Calculations on the 119Sn Mössbauer resonance in monoclinic Na₂PuSnTe₄ (P2/m, #10) with r2SCAN+rVV10 yield an isomer shift against CaSnO3 or SnO2 (Sn) of 2.92 mm/s, a quadrupole splitting (Sn) of -0.16 mm/s, a field gradient Vzz (Sn) of 1.90 ×10²¹ V/m² and a field gradient's asymmetry (Sn) of 0.13.
With DFT-r2SCAN, we obtain for the 119Sn Mössbauer resonance in hexagonal Zr₃FeAl₃Sn₂ (P-62m, #189) an isomer shift against CaSnO3 or SnO2 (Sn) of 1.61 mm/s, a quadrupole splitting (Sn) of 0.64 mm/s, a field gradient Vzz (Sn) of -7.68 ×10²¹ V/m² and a field gradient's asymmetry (Sn) of 0.00.
With DFT-r2SCAN, we obtain for the 119Sn Mössbauer resonance in tetragonal Mg₃In₂Sn (P4/mmm, #123) an isomer shift against CaSnO3 or SnO2 (Sn) of 2.44 mm/s, a quadrupole splitting (Sn) of 0.78 mm/s, a field gradient Vzz (Sn) of -9.45 ×10²¹ V/m² and a field gradient's asymmetry (Sn) of 0.00.
Calculations on the 119Sn Mössbauer spectrum of Y2IrSn (P4/mmm) with DFT-r2SCAN yield an isomer shift against CaSnO3 or SnO2 (Sn) of 2.10 mm/s, a quadrupole splitting (Sn) of 1.41 mm/s, a field gradient Vzz (Sn) of -17.0 ×10²¹ V/m² and a field gradient's asymmetry (Sn) of 0.00.